Computed values

| crystal | case | theory | remark | result |
|---|---|---|---|---|
| Cu substituting for W at the coincidence interface of tetragonal WSi2(110) with Si-terminated 3C-SiC(111) | one solute atom per 0.71 nm², matched at 4:9 surface cells, rotated by 0.2°, SiC strained by -1.7% and -2.5% | GGA-PBEsol | not checked against measurements; an idealized interface, with no sites tried inside the SiC | minimum segregation energy over all sites, relative to a substitutional site in bulk WSi2 (negative if bound) -1.74 eV |
| Ru-for-Si substitution at the (103)[010] symmetric tilt grain boundary in WSi2 with the C11b structure | area per solute atom of 1.00 nm² | GGA-PBEsol | not checked against measurements; the solute relaxes over 1 Å off that site | minimum segregation energy over all sites, relative to a substitutional site in bulk WSi2 (negative if bound) -1.78 eV |
| Ru substituting for W at the coincidence interface of tetragonal WSi2(110) with Ti-terminated TiN(111) | substituting on the most compressed W site, one solute atom per 0.71 nm², matched at 4:9 surface cells, rotated by 0.2°, TiN strained by 1.2% and 0.4% | r²SCAN | not checked against measurements; an idealized interface, with no sites tried inside the TiN | impurity segregation energy with respect to a substitutional lattice site in bulk WSi2 (negative if bound) -0.27 eV |